Simulation summary

- a 5-atom Cu cluster on α-cristobalite SiO2(101) with 2.4 OSiMe3 and 2.4 OH per nm², lowest form found, unreacted with the surface: r2SCAN+rVV10 (remark: this method missed its lab check; may include a change of the surface itself; an atom lies within the surface) energy per metal atom referenced to the bulk phase of the metal 1.88 eV, per-atom atomization energy of the supported cluster, to free atoms and the bare surface 2.26 eV, E_3 + E_2 − E_N (adsorbed clusters, N the total number of atoms) 1.48 eV
- 5-atom Au cluster on TiN(111) terminated by a complete O layer at the positions of the next N layer, most stable cluster geometry obtained, surface reaction not included: r2SCAN+rVV10 (remark: this method missed its lab check; a larger cell may hold a lower, longer shape; an idealized termination) energy per metal atom referenced to the bulk phase of the metal 1.50 eV, per-atom atomization energy of the supported cluster, to free atoms and the bare surface 2.32 eV
- Ir_3 on clean RuO₂(110), most stable cluster geometry obtained, surface reaction not included: DFT-PBEsol (remark: the same calculation in r2SCAN+rVV10 missed its lab check; the slab's magnetism may be an artefact) energy per metal atom referenced to the bulk phase of the metal 2.50 eV, per-atom atomization energy of the supported cluster, to free atoms and the bare surface 5.87 eV
- Cu_3 supported on CH₃-passivated Si(111), every top-layer Si atom capped by a single CH₃, most stable cluster geometry obtained, surface reaction not included: DFT-PBEsol (remark: the same calculation in r2SCAN+rVV10 missed its lab check; may include a change of the surface itself) energy per metal atom referenced to the bulk phase of the metal 2.40 eV, per-atom atomization energy of the supported cluster, to free atoms and the bare surface 1.67 eV
- a 4-atom Ru cluster on a free monolayer of MoS2, with one top S in 16 missing, lowest form found, unreacted with the surface: r2SCAN+rVV10 (remark: this method missed its lab check; rests on an intact structure that is metastable against reacting with the surface) energy per metal atom referenced to the bulk phase of the metal 2.29 eV, per-atom atomization energy of the supported cluster, to free atoms and the bare surface 4.38 eV
- Ta_3 cluster supported on a WSe₂ monolayer, most stable cluster geometry obtained, surface reaction not included: DFT-PBEsol (remark: the same calculation in r2SCAN+rVV10 missed its lab check) energy per metal atom referenced to the bulk phase of the metal 3.89 eV, per-atom atomization energy of the supported cluster, to free atoms and the bare surface 5.04 eV
- Mo5 cluster on Ti(0001), most stable cluster geometry obtained, surface reaction not included: DFT-PBEsol (remark: the same calculation in r2SCAN+rVV10 missed its lab check; the program warned about an electronic state; the slab's magnetism may be an artefact) energy per metal atom referenced to the bulk phase of the metal 0.90 eV, per-atom atomization energy of the supported cluster, to free atoms and the bare surface 6.22 eV
- adsorbed nickel cluster of 6 atoms on clean monoclinic HfO₂(-111), most stable cluster geometry obtained, surface reaction not included: DFT-PBEsol (remark: the same calculation in r2SCAN+rVV10 missed its lab check) energy per metal atom referenced to the bulk phase of the metal 1.53 eV, per-atom atomization energy of the supported cluster, to free atoms and the bare surface 3.93 eV, E_4 + E_2 − E_N (adsorbed clusters, N the total number of atoms) 2.07 eV, E_3 + E_3 − E_N (adsorbed clusters, N the total number of atoms) 2.47 eV
- a 6-atom Cu cluster on bare Ge(100), with buckled dimers (p(2×2)), lowest form found, unreacted with the surface: DFT-PBEsol (remark: the same calculation in r2SCAN+rVV10 missed its lab check; an atom lies within the surface) energy per metal atom referenced to the bulk phase of the metal 0.65 eV, per-atom atomization energy of the supported cluster, to free atoms and the bare surface 3.43 eV, E_4 + E_2 − E_N (adsorbed clusters, N the total number of atoms) 0.12 eV, E_3 + E_3 − E_N (adsorbed clusters, N the total number of atoms) 0.08 eV
- Mo_4 cluster supported on a MoTe₂ monolayer, most stable cluster geometry obtained, surface reaction not included: DFT-PBEsol (remark: the same calculation in r2SCAN+rVV10 missed its lab check) energy per metal atom referenced to the bulk phase of the metal 3.16 eV, per-atom atomization energy of the supported cluster, to free atoms and the bare surface 3.96 eV